formula	space group	theory	remark	energy of mixing from Zr4CuNi and Zr4CuFe in the I422 structure [meV/atom]
NiFeCu₂Zr₈	P422	OFR2	doubtful: it includes the strain energy of another functional's geometry	-0.400